DFT results

1. hydroxylated monoclinic ZrO2(-111), with 4.5 bridging OH per nm², inhibitor layer of acetylacetone (enol) (bound by Hacac + OH* → C5H7O2* + H2O), 1.33 nm² cell: rev-vdW-DF2//r2SCAN+rVV10 (remark: r2SCAN+rVV10 missed its lab check on layers' densities and losses) number of molecules per unit area at saturation (until sites run out or further molecules gain over 1.0 eV less than the first) 3.0 molecules per nm²
2. wurtzite Al$_{0.67}$Sc$_{0.33}$N with 6.25% Mg on the cation sublattice compensated by V_N on 2.08% of N sites, stress-free, one quasi-random Al29Sc16Mg3N47 cell, uniform polarization reversal through the layered hexagonal structure: r2SCAN+rVV10 average volume per cation in the transition-state structure 22.43 Å3, transition-state c/a ratio 1.301, calculated VBM–CBM gap (at the transition state) 0.7 eV
3. amorphous HfO2 with 6.7 OH per nm², reaction O-H* + AlMe2(OiPr) → O-AlMe2* + iPrOH (AlMe2(OiPr) = isopropoxodimethylaluminium), 1.19 nm² cell: r2SCAN+rVV10 (remark: this method missed its lab check on barriers; includes a rearrangement of the surface; one patch of a glass that a learned potential made) energy barrier with respect to the adsorbed state 0.47 eV
4. isolated neutral N–Y atom pair, lowest electronic state found, classical scattering by the repulsive part of the potential, Y striking N at rest, by laboratory energy: scalar-relativistic r2SCAN (remark: not checked against measurements) S$_{n}$(E = 735 eV) 438 eV Å², S$_{n}$(E = 2204 eV) 794 eV Å², S$_{n}$(E = 7347 eV) 1250 eV Å², S$_{n}$(E = 22042 eV) 1650 eV Å²
5. the gas-phase abstraction SnCl4 + SiH3 → SnCl3 + SiH3Cl: transition-state theory with Eckart tunneling on PW6B95-D3(BJ)//ωB97X-D3(BJ) (remark: overstated, as the saddle lies below the reactants) log10 rate constant (cm3 molecule-1 s-1, 100 °C, high-P limit) -12.4, log10 rate constant (cm3 molecule-1 s-1, 200 °C, high-P limit) -12.5, log10 rate constant (cm3 molecule-1 s-1, 300 °C, high-P limit) -12.6, log10 rate constant (cm3 molecule-1 s-1, 400 °C, high-P limit) -12.6
6. quartz (SiO$_{2}$) (P3$_{2}$21), complex of a H interstitial and Al on the Si site (H$_{i}$–Al$_{Si}$), charge 0, atom: O with 1 H at 0.98 Å, 1 Si at 1.69 Å and 1 Al at 1.89 Å, 1.0 Å from the defect: HSE06 ΔSCF on r2SCAN geometries (remark: such values missed their lab check) O 1s core-level binding energy shift from the defect-free crystal 2.08 eV
7. intermediate in the aqueous cleavage of the Si-H bond of Si(GeH3)(SiH3)(OH)-H (a cluster model of SiGe) by OH⁻, 3 further explicit waters, etchant at 1 mol/L, associative path; at this point: adduct: ωB97M-V/SMD//B3LYP-D4 Wiberg bond index (WBI) for the Si-H bond to the departing group 0.85, net atomic charge of the silicon centre from intrinsic atomic orbitals 0.98 e, IAO charge on the leaving H -0.20 e
8. gas-phase dissociation GeMe3(NCO) → GeMe3 + NCO: r2SCAN-D4//ωB97X-D3(BJ) (remark: not checked against measurements) BDE at 0 K 4.37 eV